Calculated properties

Q: What does r²SCAN+rVV10 give for the reaction Mg* + 2 F* + CH4(g) → Mg vacancy + MgF(CH3)(g) + HF(g) at a top Mg atom (originally bonded to 3 O and 3 F) on fluorinated MgO(111), with 13.1 F per nm² (1.22 nm² cell) (remark: this method missed its lab check on which materials etch)?
A: The net reaction energy per atom removed is 9.20 eV.

Task: estimate the HSE06-D3(BJ)//r²SCAN+rVV10 result for the reaction Sc* + 3 F* + TMEDA(g) → Sc vacancy + ScF3(TMEDA)(g) (TMEDA = tetramethylethylenediamine) at a top Sc atom (originally bonded to 6 F) on ScF₃(100) (6-fold coordinated site) (lateral cell area of 1.62 nm²) (remark: not checked against measurements; includes a rearrangement of the surface; the vacancy's form may be peculiar to r2SCAN+rVV10).
Answer: net reaction energy per atom removed 2.82 eV

Task: estimate the RPBE//r²SCAN+rVV10 result for the reaction Ni* + 2 HCOOH(g) → Ni(HCOO)2(g) + H2(g) at the added Ni atom (originally bonded to 3 Ni) on Ni(111) with an adatom (1.30 nm² cell) (remark: not checked against measurements; another spin state is close in energy).
Answer: net reaction energy per atom removed 0.74 eV

Task: estimate the HSE06-D3(BJ)//r²SCAN+rVV10 result for the reaction Fe* + 2 Cl* + CH3CN(g) → Fe vacancy + FeCl2(CH3CN)(g) at a top Fe atom (originally bonded to 5 Cl) on FeCl2(10-14) (1.50 nm² cell) (remark: not checked against measurements; includes a rearrangement of the surface; the vacancy's form may be peculiar to r2SCAN+rVV10).
Answer: net reaction energy per atom removed 2.58 eV

Task: estimate the ωB97M-V//r²SCAN+rVV10 result for the reaction Zr* + 4 F* + 3 iPrOH(g) → ZrF(OiPr)3(g) + 3 HF(g) at the added Zr atom (originally bonded to 6 F) on β-ZrF₄(100) with one extra ZrF₄ unit (lateral cell area of 1.54 nm²) (remark: r2SCAN+rVV10 missed its lab check on which materials etch).
Answer: net reaction energy per atom removed 3.21 eV

Task: estimate the rev-vdW-DF2//r²SCAN+rVV10 result for the etch reaction CaF2(s) + CH3OH(g) → CaF(OCH3)(g) + HF(g) of CaF₂ (bulk) (space group Fm-3m) (remark: only r2SCAN+rVV10 has a lab check's verdict).
Answer: net reaction energy per atom removed 4.77 eV

Q: What does r²SCAN+rVV10 give for the etch reaction 1/2 Y2O3(s) + 3 HCl(g) + PEt3(g) → YCl3(PEt3)(g) + 1.5 H2O(g) of Y₂O₃ (bulk) (space group Ia-3)?
A: The net reaction energy per atom removed is -0.40 eV.

Task: estimate the rev-vdW-DF2//r²SCAN+rVV10 result for the etch reaction SnF4(s) + 3 H(Me2amd)(g) → SnF(Me2amd)3(g) + 3 HF(g) (Me2amd = N,N'-dimethylacetamidinate) of bulk SnF4 (space group I4/mmm) (remark: only r2SCAN+rVV10 has a lab check's verdict).
Answer: net reaction energy per atom removed 1.44 eV

Task: estimate the HSE06-D3(BJ)//r²SCAN+rVV10 result for the reaction Hf* + 4 F* + HCOOH(g) → Hf vacancy + HfF3(HCOO)(g) + HF(g) at a top Hf atom (originally bonded to 6 F; already out on the surface, 6.3 Å from its lattice site) on F-covered monoclinic HfO₂(-111), 18.3 F atoms/nm² (on a reconstructed surface, cell area 1.31 nm²) (remark: r2SCAN+rVV10 missed its lab check on which materials etch; the surface has many rebuilt forms, and lower ones may exist; the surface is metastable, as it has a lower form).
Answer: net reaction energy per atom removed 2.66 eV

Q: What does HSE06-D3(BJ)//r²SCAN+rVV10 give for the etch reaction YF3(s) + 2 HI(g) → YFI2(g) + 2 HF(g) of YF₃ (bulk) (space group Pnma) (remark: only r2SCAN+rVV10 has a lab check's verdict)?
A: The net reaction energy per atom removed is 4.43 eV.

Q: What does HSE06-D3(BJ)//r²SCAN+rVV10 give for the etch reaction LaF3(s) + CF3COOH(g) → LaF2(CF3COO)(g) + HF(g) of LaF₃ (bulk) (space group P-3c1) (remark: only r2SCAN+rVV10 has a lab check's verdict)?
A: The net reaction energy per atom removed is 4.11 eV.

Task: estimate the r²SCAN+rVV10 result for the reaction Al* + 3 F* + 2 pyridine(g) → Al vacancy + AlF3(py)2(g) (py = pyridine) at a top Al atom (originally bonded to 6 F) on α-AlF₃(01-12) at the hexacoordinated surface site (lateral cell area of 1.92 nm²) (remark: not checked against measurements).
Answer: net reaction energy per atom removed 2.86 eV

Task: estimate the rev-vdW-DF2//r²SCAN+rVV10 result for the etch reaction GaF3(s) + 2 Htfac(g) → GaF(tfac)2(g) + 2 HF(g) (tfac = trifluoroacetylacetonate) of GaF₃ (bulk) (space group R-3c) (remark: only r2SCAN+rVV10 has a lab check's verdict).
Answer: net reaction energy per atom removed 1.44 eV

Q: What does r²SCAN+rVV10 give for the reaction Ni* + 2 HCl(g) + PMe3(g) → Ni vacancy holding 2 H + NiCl2(PMe3)(g) at a top Ni atom (originally bonded to 5 O) on bare NiO(100) (1.38 nm² cell) (remark: not checked against measurements; a structure isn't fully relaxed; another spin state is close in energy)?
A: The net reaction energy per atom removed is -1.04 eV.

Q: What does r²SCAN+rVV10 give for the reaction Co* + 2 F* + Sn(acac)2(g) → Co vacancy + CoF(acac)(g) + SnF(acac)(g) at a top Co atom (originally bonded to 5 F) on (110) CoF₂ surface (lateral cell area of 1.25 nm²) (remark: this method missed its lab check on which materials etch)?
A: The net reaction energy per atom removed is 3.38 eV.

Q: What does r²SCAN+rVV10 give for the reaction Al* + 3 HCl(g) + en(g) → Al vacancy holding 3 H + AlCl3(en)(g) (en = ethylenediamine) at a top Al atom (originally bonded to 3 O) on clean (0001)-oriented α-Al₂O₃ slab (lateral cell area of 1.37 nm²) (remark: not checked against measurements)?
A: The net reaction energy per atom removed is -3.45 eV.

Q: What does HSE06-D3(BJ)//r²SCAN+rVV10 give for the reaction Mg* + 2 F* + 2 HI(g) → Mg vacancy + MgI2(g) + 2 HF(g) at a top Mg atom (originally bonded to 5 F) on (110) MgF₂ surface (lateral cell area of 1.58 nm²) (remark: r2SCAN+rVV10 missed its lab check on which materials etch)?
A: The net reaction energy per atom removed is 5.19 eV.

Q: What does rev-vdW-DF2//r²SCAN+rVV10 give for the etch reaction LaCl3(s) + 2 C2H6(g) → LaCl(C2H5)2(g) + 2 HCl(g) of LaCl₃ (bulk) (space group P63/m) (remark: only r2SCAN+rVV10 has a lab check's verdict)?
A: The net reaction energy per atom removed is 8.35 eV.

Task: estimate the HSE06-D3(BJ)//r²SCAN+rVV10 result for the reaction Cr* + 3 F* + 2 Hhfac(g) → Cr vacancy + CrF(hfac)2(g) + 2 HF(g) at a top Cr atom (originally bonded to 5 F) on (01-12) CrF₃ at the fivefold site (lateral cell area of 1.27 nm²) (remark: r2SCAN+rVV10 missed its lab check on which materials etch; includes a rearrangement of the surface).
Answer: net reaction energy per atom removed 4.37 eV

Task: estimate the rev-vdW-DF2//r²SCAN+rVV10 result for the etch reaction CdF2(s) + 2 CO(g) → CdF2(CO)2(g) of CdF₂ (bulk) (space group Fm-3m) (remark: only r2SCAN+rVV10 has a lab check's verdict).
Answer: net reaction energy per atom removed 2.18 eV

Task: estimate the RPBE//r²SCAN+rVV10 result for the reaction Zn* + 2 F* + H2O(g) → Zn vacancy + ZnF(OH)(g) + HF(g) at a top Zn atom (originally bonded to 5 F) on ZnF2(110) (1.65 nm² cell) (remark: r2SCAN+rVV10 missed its lab check on which materials etch).
Answer: net reaction energy per atom removed 2.12 eV

Task: estimate the r²SCAN+rVV10 result for the etch reaction CoCl2(s) + N2H4(g) → CoCl2(N2H4)(g) of bulk CoCl2 (space group R-3m).
Answer: net reaction energy per atom removed 0.97 eV

Task: estimate the rev-vdW-DF2//r²SCAN+rVV10 result for the reaction In* + 3 F* + 2 Htfac(g) → In vacancy + InF(tfac)2(g) + 2 HF(g) (tfac = trifluoroacetylacetonate) at a top In atom (originally bonded to 3 O and 3 F) on surface-fluorinated bixbyite In₂O₃(111) (F coverage: 3.4 atoms/nm²) (lateral cell area of 1.78 nm²) (remark: r2SCAN+rVV10 missed its lab check on which materials etch).
Answer: net reaction energy per atom removed 4.54 eV

Task: estimate the HSE06-D3(BJ)//r²SCAN+rVV10 result for the etch reaction LiF(s) + Hacnac(g) → Li(acnac)(g) + HF(g) (acnac = 4-iminopent-2-en-2-olate) of LiF (bulk) (space group Fm-3m) (remark: only r2SCAN+rVV10 has a lab check's verdict).
Answer: net reaction energy per atom removed 2.77 eV